Crystal  Symmetry  Functional  Modulus of rigidity [GPa]  Elastic modulus [GPa]  lab value
InYb2Ge2  P4/mbm, no. 127  DFT-r2SCAN  41  100  -
Ni8Ta8GeSi7  Pm, no. 6  DFT-r2SCAN  71  193  -
Cs3P2F12I  R-3c, no. 167  r2SCAN+rVV10  3.3  9.2  -
TaBeAl3C4  P-3m1  DFT-r2SCAN  104.6  265  -
barium zirconium borate (BaZr(BO3)2)  R-3, no. 148  DFT-r2SCAN  41  108  -
MoMgBa2O6  Fm-3m, no. 225  r2SCAN+U  82  204  -
CaPoF6  R-3, no. 148  r2SCAN+rVV10  12  29.4  -
KNaN2O4  P-1, no. 2  DFT-PBEsol  8  22  -
YTlNa2O4  P2/m, no. 10  DFT-r2SCAN  48  123  -
MgCu4P2  P42/mnm  DFT-r2SCAN  47  124  -
full-Heusler PbPd2Y  -  DFT-r2SCAN  24  66  -
CeTiO4  P21/c  DFT-r2SCAN  59  158  -
tetragonal yttrium sulfide fluoride  -  DFT-r2SCAN  61  155  -
Ho2Zr2O7  Fd-3m  DFT-r2SCAN  99  251  -
SnGa5Sm3O14  P3, no. 143  DFT-r2SCAN  50  135  -
LaRa2SbO6  Fm-3m, no. 225  DFT-r2SCAN  63  163  -
OsDyB2  Pnma, no. 62  DFT-r2SCAN  137.3  341  -
PbFCl-type lanthanum fluoride sulfide  -  DFT-r2SCAN  47  122  -
Th4Si3Te2  P-3m1, no. 164  DFT-r2SCAN  41  105  -
YbThP2O8  Pc, no. 7  DFT-r2SCAN  56  145  -
zirconium oxide (ZrO2)  P4_2/nmc, no. 137  r2SCAN+rVV10  78.6  208  Young's modulus 210 GPa (tetragonal, ceramic, approximate value, Y2O3-stabilised); ZrO2 (monoclinic, P21/c): shear modulus 97 GPa (polycrystal, extrapolated to zero porosity)
monoclinic lutetium oxide fluoride  -  DFT-r2SCAN  62  163  -
LiCu5Be(BF4)F12  P-1  r2SCAN+rVV10  26  69  -
AlCr4B4  Immm, no. 71  DFT-r2SCAN  214.9  498  -
RaBaZnN2  P4/mmm  r2SCAN+rVV10  23  62  -
Co2MgLuB8  Amm2, no. 38  DFT-r2SCAN  168.2  398  -
Al4SiC4  P6_3mc, no. 186  DFT-r2SCAN  136  325  -
strontium diiodide (SrI2)  Pnma, no. 62  r2SCAN+rVV10  5  13.3  -
BiMgO4B  Pnma, no. 62  r2SCAN+rVV10  37.1  94.8  -
Mn2MoB  Cmcm, no. 63  DFT-r2SCAN  132.1  318  -
Nb3Ba4NaS12  P1, no. 1  r2SCAN+rVV10  8  22  -
Ba3AsBr3  P2/m, no. 10  r2SCAN+rVV10  13.6  34.3  -